Calculated properties

| crystal | symmetry | case | theory | remark | result |
|---|---|---|---|---|---|
| ScHfPb | P4/nmm | - | LAK | - | density of states within about 0.2 eV of the Fermi level 0.507 states/eV per atom |
| intermetallic Ti2Au2AlIn | P-4m2 | - | DFT-HSE06 | - | bulk modulus 127 GPa |
| Mg3Al3Si2TaO14 | P321 | - | r2SCANh | - | computed smallest direct gap 6.033 eV |
| potassium uranium copper selenide (KUCuSe3) | Cmcm | - | DFT-HSE06 | - | magnetic moment 0.33 μB/atom |
| molybdenum gallium carbide (Mo3GaC2) | P6_3/mmc | - | DFT-r2SCAN | - | density 8.539 g/cm³; mean distance to the nearest neighbour 2.223 Å; lattice constant a 3.069 Å; lattice constant c 18.20 Å; mean distance from the Mo site to its first shell of neighbours 2.142 Å |
| C10H24Cu2N4O8 | P-1 | under 2 GPa pressure | TPSS | not the ground state | largest spin moment on one atom 0.000 μB |
| Ti2TaNbCo2Al10 | I4/mmm | - | GAM | - | volume 14.9 Å³/atom |
| cesium lithium vanadium iodide (Cs2LiVI6) | P-3m1 | +2% strain applied along the [0001] axis | DFT-PBEsol | - | magnetic moment 0.20 μB/atom |